Relaxed structures from a DFT study of interstitial O near the interface of amorphous Al2O3 on amorphous SiO2

They can include metastable forms and reference structures, such as a clean host or a free molecule. Learned potentials proposed many of the starting structures, and made any amorphous part.

A periodic cell (Al52O149Si35, net moment 2 μB), relaxed in r2SCAN:
236
Lattice="11 0 0 0 11 0 0 0 24.3453" pbc="T T T"
Al 2.366 8.407 0.043
Al 5.336 1.002 0.129
Al 2.483 2.913 0.147
O 2.86 6.343 0.213
Si 7.104 7.431 0.243
O 4.171 8.705 0.35
O 1.03 1.953 0.362
Si 8.878 5.166 0.407
O 4.068 2.176 0.507
Al 5.979 4.838 0.584
O 2.364 10.297 0.581
Al 0.857 0.212 0.745
Al 10.502 2.816 0.836
O 7.628 4.357 1.131
O 9.429 1.539 1.164
O 6.048 6.561 1.18
Al 9.83 7.773 1.227
O 8.072 8.327 1.237
O 9.516 6.051 1.647
Al 3.813 10.014 1.602
O 5.116 0.194 1.734
O 1.843 8.001 1.694
O 2.623 3.714 1.77
Al 2.368 6.323 1.95
O 5.416 4.141 2.082
Al 4.161 2.968 2.176
O 10.899 3.546 2.395
O 0.597 10.86 2.49
Al 8.488 1.281 2.552
O 10.492 8.538 2.602
Al 7.388 9.105 2.822
O 7.479 10.848 2.772
O 1.161 5.54 2.946
Al 5.41 6.784 2.928
Al 1.236 9.189 2.878
Al 7.114 4.122 2.996
Al 10.301 5.156 2.982
O 5.777 8.475 2.953
O 7.064 2.285 3.078
Al 1.498 3.692 3.197
O 3.664 6.437 3.209
O 3.042 9.871 3.169
Al 5.91 0.873 3.253
O 4.413 2.013 3.625
O 8.745 4.39 3.681
Al 0.301 0.889 3.889
O 1.652 1.994 3.862
O 6.361 5.63 3.939
O 9.582 1.38 3.951
O 8.359 8.387 4.077
O 10.142 6.273 4.322
Al 10.175 8 4.333
O 2.732 4.074 4.454
O 0.967 8.522 4.51
Al 3.858 10.263 4.67
O 5.534 10.833 4.664
Al 3.011 5.756 4.825
Al 3.15 2.336 4.974
Al 9.106 5.196 5.335
Al 9.422 2.376 5.409
O 10.909 3.286 5.421
O 0.209 10.906 5.415
O 2.99 0.537 5.56
O 3.581 8.761 5.574
O 4.407 5.687 5.835
Al 6.213 5.949 5.776
Al 7.854 8.232 5.785
O 8.38 3.646 6.045
O 8.001 6.408 6.027
Al 1.888 8.306 5.954
O 7.944 10.053 6.09
Al 6.472 0.039 6.216
O 2.001 6.577 6.202
O 6.088 7.734 6.194
O 9.796 8.362 6.186
Al 9.667 10.428 6.413
Al 1.58 0.154 6.524
O 6.535 1.683 6.565
O 9.485 1.239 6.742
O 3.536 2.943 6.69
O 10.281 5.46 6.706
Al 4.692 8.536 6.914
Al 0.018 3.941 7.018
O 6.118 4.593 7.02
Al 7.119 3.16 7.14
O 1.718 9.539 7.236
Al 4.36 4.527 7.275
O 5.566 10.014 7.259
Al 9.76 6.875 7.591
O 1.263 1.436 7.68
O 1.584 4.235 7.715
Al 1.857 5.954 8.001
Al 2.532 2.762 8.234
O 10.04 10.514 8.177
Al 10.512 1.332 8.336
O 10.159 3.128 8.372
O 3.612 5.877 8.353
O 0.397 6.909 8.469
O 3.927 8.797 8.525
O 8.823 8.113 8.619
O 8.656 5.692 8.726
O 7.386 3.257 8.937
O 4.312 3.617 8.989
Al 2.286 9.431 9.014
Al 5.656 9.641 9.009
Al 8.984 4.053 9.326
Al 8.892 9.739 9.278
O 7.289 10.419 9.296
Al 7.718 6.999 9.43
O 0.474 9.421 9.482
O 6.201 7.937 9.649
O 5.065 0.172 9.739
Al 5.894 3.624 9.845
O 1.98 2.65 9.923
O 1.956 5.289 10.036
Al 0.351 7.737 10.028
O 2.509 10.881 10.005
Al 3.853 5.288 10.144
O 10.822 1.045 10.188
O 2.067 8.034 10.34
O 5.728 5.283 10.383
Al 6.671 0.665 10.526
Al 1.589 1.193 10.831
O 8.278 1.333 10.89
O 9.703 4.164 10.896
O 9.329 9.95 10.934
Al 4.034 10.82 11.119
Si 9.606 0.492 11.217
O 5.931 2.434 11.161
Al 1.629 3.897 11.218
O 4.075 6.75 11.243
O 7.803 6.79 11.171
Al 5.904 6.976 11.277
O 10.329 7.394 11.303
O 3.393 4.056 11.717
Si 3.03 7.919 11.674
O 3.808 9.268 11.832
O 5.847 10.924 11.966
O 3.069 0.923 12.126
O 0.976 2.409 12.187
Si 9.052 7.134 12.209
O 1.014 5.133 12.345
O 7.585 4.012 12.37
Si 9.164 4.33 12.404
O 10.162 0.71 12.72
Si 6.442 2.96 12.667
O 6.037 7.757 12.846
O 2.142 7.466 12.934
O 9.292 5.789 13.059
O 8.588 8.277 13.236
Si 10.819 2.065 13.32
Si 3.709 3.959 13.326
O 9.835 3.306 13.434
O 5.31 3.828 13.435
Si 6.111 0.237 13.531
Si 1.682 6.025 13.527
O 6.884 1.677 13.555
Si 3.243 1.051 13.751
Si 7.086 8.418 13.864
O 3.1 2.635 14.059
O 3.023 5.235 14.053
O 4.669 0.475 14.221
O 6.892 10.016 14.19
O 2.137 0.147 14.493
O 0.622 6.288 14.697
O 0.208 1.766 14.848
O 7.043 7.705 15.311
Si 1.052 0.617 15.601
O 0.169 10.391 16.12
Si 10.969 6.477 16.154
O 9.771 5.419 16.434
O 10.368 7.968 16.37
O 1.824 1.262 16.841
Si 6.851 7.817 16.9
O 1.139 6.241 17.234
Si 10.666 9.314 17.216
O 5.39 7.234 17.267
O 7.038 9.396 17.357
O 8.165 1.153 17.622
O 7.798 6.716 17.613
O 1.688 3.71 17.663
Si 8.842 5.502 17.769
O 3.191 8.285 17.91
O 8.206 3.991 17.973
O 9.414 9.903 18.03
Si 1.86 2.191 18.137
Si 7.951 10.556 18.097
Si 1.848 5.209 18.235
O 3.406 5.649 18.27
Si 4.197 7.073 18.305
O 0.713 8.982 18.386
Si 8.017 2.493 18.601
O 3.291 1.99 18.873
O 9.769 6.044 18.99
Si 2.193 8.977 18.966
O 0.737 1.689 19.217
O 6.524 2.265 19.227
O 2.636 10.486 19.229
O 7.299 10.754 19.583
O 1.12 5.216 19.694
Si 3.329 0.753 19.923
O 9.054 2.393 19.869
O 4.683 7.241 19.859
O 4.835 0.379 20.23
Si 6.335 0.938 20.162
Si 10.681 5.708 20.285
O 2.299 8.106 20.332
Si 0.793 1.359 20.82
O 9.733 4.669 21.074
Si 3.624 7.519 21.063
O 2.377 1.165 21.195
Si 9.59 3.1 21.241
O 10.941 0.078 21.287
O 10.996 6.799 21.401
O 0.088 2.58 21.603
O 6.619 1.351 21.669
O 3.329 6.201 21.933
O 4.269 8.636 22.039
O 9.899 8.94 22.126
O 8.584 2.801 22.466
Si 10.079 10.481 22.541
Si 0.004 7.85 22.612
O 8.641 0.185 22.732
Si 7.708 1.492 22.837
O 1.51 8.354 22.914
O 2.467 4.07 23.253
Si 3.402 5.369 23.312
Si 5.025 9.156 23.336
O 5.096 10.729 23.361
O 6.441 8.374 23.497
O 4.938 4.92 23.601
O 7.981 6.244 23.874
O 10.811 10.495 23.964
O 10.488 7.35 24.063
O 6.874 1.716 24.199
O 9.994 4.191 24.22

A periodic cell (Al52O149Si35, charge -2), relaxed in r2SCAN:
236
Lattice="11 0 0 0 11 0 0 0 24.3453" pbc="T T T"
O 2.828 6.321 0.142
Al 2.373 8.219 0.118
Al 2.483 3.035 0.229
Al 5.19 1.046 0.256
Si 7.08 7.437 0.256
Si 8.847 5.159 0.393
O 4.189 8.597 0.374
O 1.081 1.981 0.459
Al 5.91 4.811 0.62
O 2.397 10.147 0.649
O 3.961 2.231 0.744
Al 0.992 0.193 0.753
Al 10.513 2.838 0.821
O 9.298 1.653 0.959
O 7.588 4.362 1.122
O 6.021 6.548 1.161
Al 9.792 7.763 1.281
O 8.039 8.306 1.285
O 9.503 6.023 1.639
O 2.607 4.127 1.657
O 1.783 7.779 1.745
Al 3.871 9.868 1.669
O 5.082 0.136 1.793
Al 2.349 6.017 1.956
O 5.38 4.159 2.147
O 10.944 3.642 2.333
Al 8.44 1.292 2.385
Al 3.94 3.239 2.487
O 0.642 10.789 2.468
O 10.453 8.545 2.636
O 7.46 10.867 2.723
Al 5.401 6.77 2.926
O 5.718 8.485 2.898
Al 1.245 9.074 2.88
Al 7.338 9.13 2.859
Al 7.08 4.126 2.988
Al 10.29 5.191 3.001
O 7.063 2.287 3.087
O 3.679 6.365 3.156
O 3.039 9.732 3.194
Al 5.873 0.877 3.28
O 1.163 5.521 3.287
O 9.693 1.531 3.599
Al 1.208 3.654 3.637
O 4.424 1.983 3.651
O 8.78 4.22 3.669
Al 0.271 0.825 3.83
O 1.632 1.932 3.876
O 6.458 5.665 3.896
O 2.907 3.94 4.234
O 9.918 6.361 4.217
O 8.296 8.522 4.163
Al 10.113 8.085 4.41
O 0.907 8.593 4.566
Al 3.832 10.16 4.704
O 5.503 10.805 4.697
Al 9.248 2.764 4.846
Al 2.972 5.709 4.761
Al 3.195 2.199 4.984
O 10.961 3.486 5.128
Al 9.057 5.397 5.406
O 10.99 0.118 5.454
O 2.901 0.442 5.524
O 3.551 8.702 5.612
O 4.428 5.532 5.679
Al 6.187 5.93 5.793
Al 7.837 8.27 5.901
O 8.705 1.567 6.007
O 8.44 3.877 6.033
Al 1.859 8.248 6.003
O 2.015 6.504 6.132
O 7.898 6.469 6.073
O 5.989 7.709 6.235
O 9.758 8.197 6.208
O 7.872 10.068 6.249
Al 6.354 0.041 6.313
Al 9.365 0.039 6.365
Al 1.448 0.134 6.497
O 3.512 2.896 6.611
O 10.327 5.532 6.651
O 6.197 1.666 6.771
Al 0.019 3.977 6.865
O 6.164 4.469 6.932
Al 7.253 2.999 7.01
Al 4.58 8.44 7.038
Al 4.418 4.426 7.159
O 1.549 9.554 7.171
O 5.51 9.917 7.359
O 1.58 4.183 7.588
Al 9.912 6.965 7.603
O 1.342 1.445 7.67
O 9.886 0.154 8.042
Al 1.962 5.842 8.147
Al 2.587 2.783 8.219
O 10.183 3.106 8.233
O 3.77 5.788 8.207
O 3.549 8.571 8.423
O 0.5 6.861 8.496
O 8.932 8.199 8.618
Al 10.845 1.506 8.68
O 8.753 5.751 8.714
O 7.474 3.224 8.857
O 4.308 3.484 8.92
Al 2.066 9.399 9.006
Al 6.059 9.662 9.01
Al 9.02 4.083 9.23
Al 9.424 9.819 9.236
O 0.224 9.326 9.321
O 7.589 10.47 9.315
Al 7.855 7.087 9.416
O 6.271 7.942 9.592
O 5.218 0.026 9.749
Al 5.928 3.555 9.719
O 1.874 2.626 9.886
O 2.079 5.27 9.933
Al 3.889 5.29 10.015
Al 0.359 7.748 10.049
O 2.512 10.845 10.002
O 5.742 5.211 10.305
O 10.923 0.991 10.384
O 2.006 8.104 10.462
Al 6.822 0.623 10.557
O 9.776 4.099 10.807
Al 1.725 1.194 10.935
O 9.41 9.922 11.017
Al 4.086 10.691 11.047
O 8.369 1.317 11.11
O 5.998 2.376 11.073
O 7.818 6.757 11.145
Al 1.662 4.005 11.154
O 4.122 6.744 11.153
Al 5.934 6.918 11.215
O 10.337 7.306 11.3
Si 9.67 0.428 11.395
O 3.404 3.995 11.695
Si 3.054 7.874 11.672
O 3.848 9.216 11.898
O 5.949 10.862 11.964
O 3.204 0.863 12.108
Si 9.069 7.054 12.2
O 1.1 2.363 12.259
O 7.647 3.95 12.271
Si 9.23 4.249 12.323
O 0.994 5.016 12.444
Si 6.484 2.926 12.58
O 6.081 7.711 12.805
O 10.287 0.633 12.879
O 9.302 5.695 13.025
O 2.241 7.353 12.966
O 5.37 3.837 13.329
Si 3.755 3.907 13.283
O 8.627 8.176 13.265
Si 10.927 2.051 13.357
O 9.855 3.22 13.376
Si 6.173 0.19 13.517
Si 1.71 5.926 13.536
O 6.862 1.673 13.552
Si 3.342 0.984 13.739
Si 7.113 8.374 13.834
O 3.256 2.559 14.067
O 3.059 5.137 14.078
O 4.729 0.338 14.237
O 6.985 9.979 14.178
O 2.186 0.151 14.504
O 0.689 6.271 14.751
O 0.306 1.847 14.916
O 7.011 7.684 15.302
Si 1.127 0.656 15.62
Si 10.991 6.497 16.164
O 0.224 10.439 16.15
O 10.395 8.001 16.363
O 9.777 5.453 16.468
O 1.899 1.276 16.881
Si 6.829 7.824 16.882
Si 10.678 9.35 17.207
O 1.111 6.284 17.308
O 5.365 7.253 17.27
O 7.023 9.405 17.341
O 8.135 1.179 17.637
O 7.776 6.732 17.619
O 1.707 3.748 17.689
Si 8.83 5.527 17.787
O 3.171 8.326 17.919
O 8.187 4.012 17.996
O 9.4 9.936 17.99
Si 7.931 10.57 18.081
Si 1.879 2.228 18.16
Si 1.825 5.242 18.288
O 3.381 5.699 18.34
Si 4.181 7.119 18.319
O 0.688 9.016 18.416
Si 7.995 2.512 18.628
O 3.289 2.034 18.938
O 9.728 6.064 19.033
Si 2.173 9.008 18.985
O 0.728 1.751 19.224
O 2.615 10.52 19.245
O 6.51 2.271 19.274
O 7.271 10.747 19.568
O 1.074 5.216 19.737
O 9.034 2.414 19.892
O 4.693 7.32 19.858
Si 3.305 0.776 19.963
Si 6.323 0.925 20.19
O 4.811 0.388 20.257
Si 10.637 5.723 20.33
O 2.298 8.137 20.349
Si 0.75 1.399 20.824
O 9.679 4.684 21.111
Si 3.635 7.558 21.076
O 10.854 0.129 21.229
O 2.327 1.172 21.219
Si 9.536 3.113 21.285
O 10.951 6.818 21.441
O 0.043 2.605 21.634
O 6.62 1.277 21.702
O 3.366 6.197 21.886
O 4.282 8.662 22.056
O 9.929 8.993 22.158
O 8.505 2.804 22.484
Si 10.085 10.542 22.554
Si 0.002 7.879 22.658
O 8.629 0.194 22.816
Si 7.66 1.482 22.915
O 1.524 8.314 22.962
O 2.495 4.03 23.181
Si 3.405 5.35 23.264
Si 4.995 9.175 23.389
O 6.445 8.431 23.526
O 4.981 10.752 23.465
O 4.936 4.9 23.585
O 7.978 6.27 23.874
O 10.919 10.633 23.905
O 10.449 7.41 24.099
O 6.742 1.726 24.221
O 9.98 4.212 24.187

A periodic cell (Al52O149Si35), relaxed in r2SCAN:
236
Lattice="11 0 0 0 11 0 0 0 24.3453" pbc="T T T"
Al 2.395 8.412 0.029
Al 5.36 1 0.12
Al 2.503 2.907 0.129
O 2.885 6.341 0.19
Si 7.134 7.421 0.24
O 1.047 1.951 0.349
O 4.199 8.706 0.343
Si 8.904 5.156 0.403
O 4.078 2.157 0.495
Al 6.002 4.817 0.571
O 2.386 10.298 0.581
Al 0.879 0.215 0.739
Al 10.523 2.81 0.834
O 7.654 4.351 1.128
O 9.453 1.532 1.168
O 6.071 6.545 1.164
Al 9.861 7.761 1.218
O 8.102 8.312 1.24
O 9.547 6.04 1.641
Al 3.841 10.016 1.594
O 5.148 0.191 1.726
O 1.874 8.003 1.68
O 2.635 3.692 1.758
Al 2.389 6.322 1.924
O 5.436 4.105 2.058
Al 4.172 2.946 2.17
O 10.921 3.541 2.392
O 0.63 10.87 2.491
Al 8.514 1.278 2.559
O 10.529 8.539 2.582
Al 7.428 9.1 2.825
O 7.509 10.843 2.776
O 1.191 5.539 2.934
Al 5.439 6.776 2.903
O 5.822 8.46 2.949
Al 1.272 9.196 2.86
Al 7.13 4.113 2.991
Al 10.319 5.144 2.987
O 7.087 2.276 3.085
Al 1.52 3.694 3.189
O 3.692 6.445 3.174
O 3.075 9.876 3.166
Al 5.934 0.864 3.251
O 4.415 1.986 3.622
O 8.759 4.38 3.688
Al 0.323 0.878 3.903
O 1.643 2.014 3.914
O 6.351 5.601 3.911
O 9.612 1.385 3.959
O 8.411 8.415 4.091
O 10.173 6.278 4.308
Al 10.214 8.005 4.311
O 2.78 4.076 4.417
O 0.997 8.553 4.497
Al 3.868 10.287 4.674
O 5.556 10.813 4.655
Al 3.046 5.76 4.771
Al 3.161 2.347 4.986
Al 9.14 5.209 5.343
Al 9.416 2.421 5.391
O 10.85 3.421 5.41
O 0.256 10.904 5.435
O 3.005 0.54 5.591
O 3.57 8.806 5.609
O 4.414 5.697 5.822
Al 6.222 5.931 5.752
Al 7.879 8.207 5.795
O 7.979 6.396 5.932
Al 1.885 8.34 5.961
O 8.382 3.674 6.085
O 2.015 6.597 6.117
O 7.983 10.032 6.111
Al 6.507 0.021 6.197
O 6.099 7.729 6.18
O 9.895 8.372 6.17
Al 9.7 10.461 6.408
O 6.566 1.673 6.503
Al 1.601 0.168 6.575
O 9.509 1.262 6.708
O 3.514 2.971 6.688
O 10.277 5.57 6.734
Al 4.726 8.533 6.898
Al 10.953 4.007 7.043
O 6.104 4.572 7.025
Al 7.109 3.138 7.15
Al 4.351 4.54 7.273
O 1.694 9.535 7.336
O 5.589 10.016 7.252
Al 10.007 7.085 7.579
O 1.263 1.473 7.688
O 1.539 4.272 7.687
Al 1.906 5.973 7.85
Al 2.498 2.824 8.247
O 10.114 10.493 8.155
Al 10.506 1.332 8.314
O 3.596 5.881 8.344
O 10.107 3.128 8.367
O 0.613 7.109 8.436
O 8.735 8.133 8.448
O 3.985 8.765 8.524
O 8.032 5.493 8.648
O 7.318 3.129 8.969
O 4.236 3.608 8.988
Al 2.412 9.389 9.016
Al 5.682 9.65 9.001
O 9.456 5.86 9.056
Al 8.906 9.741 9.182
O 7.303 10.433 9.295
Al 8.937 3.991 9.377
Al 7.71 7.083 9.411
O 5.034 0.158 9.718
O 6.2 7.975 9.668
Al 5.816 3.62 9.848
O 1.9 2.736 9.935
O 2.41 10.865 9.969
Al 3.726 5.33 10.148
O 1.758 5.466 10.147
O 10.813 1.037 10.159
Al 0.713 6.913 10.247
O 1.921 8.237 10.346
O 5.612 5.267 10.424
Al 6.655 0.68 10.517
Al 1.557 1.245 10.815
O 9.498 9.869 10.794
O 9.668 4.03 10.947
O 8.277 1.228 10.953
O 7.817 6.769 11.121
O 4.01 6.866 11.142
Al 4.013 10.84 11.115
Si 9.637 0.411 11.194
O 5.894 2.418 11.156
Al 5.865 6.955 11.244
O 10.386 7.297 11.237
Al 1.5 3.964 11.269
O 3.294 4.147 11.704
Si 2.954 7.993 11.653
O 3.716 9.334 11.902
O 5.807 10.92 11.938
O 3.055 0.98 12.071
Si 9.087 7.084 12.148
O 0.911 2.38 12.19
O 7.524 4.02 12.367
Si 9.118 4.266 12.444
O 0.875 4.985 12.569
O 10.188 0.608 12.703
Si 6.387 2.961 12.664
O 2.023 7.386 12.806
O 6.035 7.729 12.812
O 9.264 5.751 13.04
O 8.601 8.255 13.148
Si 10.765 2.002 13.318
Si 3.645 4.004 13.31
O 5.244 3.836 13.398
Si 6.078 0.229 13.504
O 6.833 1.678 13.547
O 9.706 3.185 13.462
Si 1.607 5.991 13.565
Si 3.209 1.081 13.709
Si 7.106 8.399 13.807
O 3.047 2.661 14.023
O 3.008 5.283 14.075
O 6.881 10 14.125
O 4.63 0.482 14.179
O 2.111 0.166 14.448
O 0.626 6.423 14.752
O 0.152 1.724 14.853
O 7.081 7.715 15.273
Si 1.052 0.614 15.593
Si 10.955 6.525 16.198
O 0.219 10.372 16.154
O 9.773 5.439 16.442
O 10.314 7.994 16.449
O 1.841 1.294 16.805
Si 6.866 7.838 16.861
O 5.388 7.284 17.221
O 1.127 6.276 17.272
Si 10.668 9.339 17.267
O 7.074 9.416 17.316
O 8.146 1.184 17.608
O 7.783 6.729 17.602
O 1.702 3.734 17.651
Si 8.833 5.521 17.769
O 3.188 8.308 17.901
O 8.19 4.015 17.97
Si 1.869 2.209 18.113
O 9.431 9.973 18.066
Si 7.95 10.586 18.085
Si 1.854 5.229 18.239
O 3.413 5.677 18.257
Si 4.208 7.101 18.275
O 0.706 8.987 18.439
Si 8.006 2.518 18.595
O 3.297 2.002 18.852
O 9.759 6.061 18.994
Si 2.202 8.987 18.978
O 0.743 1.701 19.19
O 6.517 2.289 19.232
O 2.642 10.5 19.227
O 7.278 10.768 19.562
O 1.12 5.214 19.696
O 4.713 7.259 19.827
Si 3.329 0.775 19.912
O 9.052 2.416 19.856
O 4.83 0.404 20.238
Si 6.331 0.955 20.158
Si 10.683 5.721 20.28
O 2.334 8.112 20.336
Si 0.793 1.378 20.796
Si 3.666 7.518 21.046
O 9.731 4.689 21.076
O 2.375 1.194 21.18
Si 9.59 3.119 21.229
O 10.949 0.095 21.272
O 0.014 6.813 21.39
O 0.089 2.599 21.578
O 6.634 1.353 21.665
O 3.371 6.194 21.91
O 4.312 8.624 22.033
O 9.92 8.951 22.122
O 8.59 2.814 22.457
Si 10.099 10.493 22.531
Si 0.027 7.861 22.604
O 8.662 0.196 22.731
Si 7.723 1.5 22.83
O 1.533 8.365 22.904
O 2.493 4.068 23.238
Si 3.432 5.364 23.292
Si 5.061 9.151 23.331
O 5.128 10.724 23.354
O 6.477 8.373 23.499
O 4.965 4.91 23.586
O 8.014 6.238 23.869
O 10.836 10.504 23.952
O 10.517 7.349 24.052
O 6.891 1.727 24.193
O 10.018 4.18 24.213

A periodic cell (Al52O149Si35), relaxed in r2SCAN:
236
Lattice="11 0 0 0 11 0 0 0 24.3453" pbc="T T T"
Al 2.373 8.411 0.041
Al 5.341 0.978 0.123
Al 2.48 2.89 0.124
O 2.86 6.333 0.183
Si 7.12 7.406 0.252
O 1.029 1.93 0.355
Si 8.89 5.139 0.396
O 4.18 8.692 0.356
O 4.051 2.129 0.48
Al 5.979 4.796 0.552
O 2.373 10.285 0.596
Al 0.864 0.195 0.757
Al 10.502 2.786 0.835
O 7.635 4.332 1.105
O 9.43 1.51 1.173
O 6.045 6.522 1.154
Al 9.838 7.743 1.239
O 8.08 8.284 1.269
O 9.537 6.017 1.634
Al 3.82 9.993 1.618
O 5.12 0.178 1.735
O 1.847 7.988 1.69
O 2.624 3.67 1.757
Al 2.365 6.304 1.916
O 5.424 4.055 2.025
Al 4.155 2.908 2.156
O 10.908 3.512 2.39
O 0.598 10.831 2.505
Al 8.496 1.238 2.564
O 10.497 8.495 2.621
O 7.482 10.81 2.785
O 1.177 5.512 2.928
Al 5.408 6.759 2.889
O 5.79 8.443 2.945
Al 7.409 9.065 2.871
Al 1.228 9.158 2.888
Al 7.113 4.083 2.964
Al 10.311 5.12 2.973
O 7.075 2.247 3.089
Al 1.504 3.655 3.184
O 3.663 6.422 3.167
O 3.047 9.851 3.187
Al 5.917 0.841 3.255
O 4.404 1.977 3.627
O 8.747 4.35 3.653
Al 0.313 0.85 3.917
O 1.653 1.962 3.877
O 6.317 5.561 3.865
O 9.592 1.332 3.966
O 8.381 8.383 4.145
O 10.171 6.231 4.315
O 2.724 4.048 4.439
Al 10.164 7.96 4.364
O 0.942 8.545 4.541
Al 3.845 10.276 4.689
O 5.532 10.82 4.682
Al 2.997 5.738 4.762
Al 3.148 2.325 4.986
Al 9.104 5.162 5.308
Al 9.413 2.375 5.386
O 10.887 3.305 5.384
O 0.23 10.896 5.473
O 2.979 0.526 5.608
O 3.527 8.809 5.637
Al 6.191 5.909 5.695
O 4.383 5.652 5.783
O 7.938 6.321 5.869
Al 7.875 8.176 5.892
O 8.364 3.625 6.032
Al 1.846 8.322 5.991
O 1.984 6.58 6.131
O 6.032 7.698 6.097
O 8.002 10.08 6.063
Al 6.509 0.025 6.215
O 9.828 8.252 6.258
Al 9.675 10.5 6.454
Al 1.585 0.148 6.6
O 6.543 1.659 6.631
O 3.541 2.939 6.689
O 10.269 5.446 6.709
O 9.506 1.285 6.758
Al 4.718 8.528 6.893
Al 0.009 3.923 6.994
O 6.099 4.592 7.011
Al 7.111 3.166 7.143
Al 4.343 4.541 7.247
O 5.618 9.985 7.263
O 1.658 9.513 7.374
Al 9.857 6.87 7.609
O 1.272 1.464 7.711
O 1.575 4.235 7.664
O 7.697 8.027 7.826
Al 1.871 5.943 7.859
Al 2.535 2.804 8.246
O 10.111 10.533 8.208
O 3.583 5.902 8.317
Al 10.521 1.366 8.351
O 10.156 3.155 8.378
O 0.474 6.949 8.459
O 3.986 8.771 8.524
O 8.702 5.761 8.735
O 8.924 8.177 8.73
O 7.383 3.328 8.949
O 4.265 3.644 8.981
Al 2.422 9.394 9.027
Al 5.7 9.639 9.017
Al 8.994 4.106 9.318
Al 8.941 9.873 9.32
O 7.314 10.454 9.339
Al 7.57 6.981 9.38
O 5.041 0.159 9.722
Al 5.854 3.689 9.822
O 6.148 8.03 9.81
O 1.946 2.735 9.938
O 2.41 10.867 9.987
Al 3.747 5.361 10.108
O 1.785 5.461 10.126
O 10.828 1.095 10.207
Al 0.688 6.875 10.242
O 5.661 5.355 10.344
O 1.904 8.207 10.315
Al 6.649 0.704 10.53
Al 1.588 1.262 10.833
O 8.283 1.282 10.947
O 9.773 4.204 10.877
O 9.537 9.953 10.916
O 5.921 2.459 11.113
O 7.764 6.76 11.128
O 10.311 7.309 11.137
Al 4.022 10.843 11.118
O 3.993 6.846 11.185
Si 9.654 0.509 11.264
Al 1.547 3.982 11.255
Al 5.843 7.019 11.309
Si 2.931 7.992 11.64
O 3.344 4.168 11.675
O 3.71 9.326 11.872
O 5.807 10.955 11.954
O 3.08 0.991 12.081
Si 9.046 7.126 12.107
O 0.966 2.419 12.207
O 7.606 4.022 12.258
Si 9.186 4.351 12.381
O 0.912 5.024 12.542
Si 6.443 3.007 12.613
O 10.185 0.715 12.771
O 1.985 7.433 12.806
O 6.013 7.762 12.885
O 9.277 5.818 13.027
O 8.583 8.303 13.112
Si 10.816 2.097 13.348
O 5.32 3.923 13.336
Si 3.712 4.058 13.276
O 9.769 3.29 13.422
Si 6.095 0.276 13.516
O 6.85 1.729 13.523
Si 1.631 6.017 13.56
Si 3.243 1.13 13.715
Si 7.116 8.445 13.832
O 3.133 2.718 14.006
O 3.058 5.335 14.033
O 6.905 10.052 14.14
O 4.652 0.517 14.203
O 2.122 0.246 14.457
O 0.66 6.397 14.77
O 0.198 1.839 14.887
O 7.131 7.765 15.299
Si 1.062 0.68 15.607
O 0.202 10.434 16.123
Si 10.969 6.545 16.204
O 10.347 8.029 16.413
O 9.777 5.471 16.453
O 1.851 1.308 16.844
Si 6.881 7.865 16.884
O 5.404 7.298 17.228
Si 10.682 9.379 17.235
O 1.124 6.304 17.298
O 7.07 9.443 17.344
O 8.153 1.208 17.617
O 7.799 6.758 17.627
O 1.707 3.756 17.665
Si 8.842 5.543 17.785
O 3.212 8.34 17.906
O 8.198 4.036 17.981
O 9.44 9.991 18.045
Si 1.875 2.236 18.145
Si 7.962 10.611 18.096
Si 1.86 5.251 18.253
O 3.418 5.7 18.252
Si 4.219 7.122 18.28
O 0.728 9.031 18.398
Si 8.01 2.538 18.608
O 3.303 2.029 18.884
O 9.771 6.068 19.011
Si 2.21 9.012 18.974
O 0.748 1.733 19.223
O 6.521 2.306 19.243
O 2.638 10.523 19.251
O 7.304 10.794 19.579
O 1.133 5.226 19.713
O 4.708 7.266 19.837
Si 3.335 0.792 19.934
O 9.053 2.43 19.87
O 4.839 0.407 20.231
Si 6.337 0.97 20.166
Si 10.693 5.725 20.298
O 2.324 8.119 20.324
Si 0.797 1.384 20.824
Si 3.646 7.514 21.049
O 9.745 4.691 21.093
O 2.384 1.21 21.205
O 10.968 0.085 21.281
Si 9.584 3.123 21.252
O 0.012 6.819 21.407
O 0.072 2.584 21.619
O 6.617 1.363 21.678
O 3.336 6.184 21.899
O 4.294 8.606 22.048
O 9.907 8.955 22.124
O 8.561 2.833 22.466
Si 10.097 10.496 22.535
Si 0.014 7.87 22.618
O 8.668 0.219 22.717
Si 7.711 1.507 22.84
O 1.523 8.372 22.91
O 2.466 4.057 23.238
Si 3.404 5.355 23.284
Si 5.045 9.133 23.345
O 5.117 10.706 23.353
O 6.465 8.363 23.513
O 4.939 4.902 23.569
O 8.007 6.234 23.87
O 10.822 10.496 23.962
O 10.505 7.365 24.067
O 6.875 1.708 24.204
O 10.008 4.162 24.214
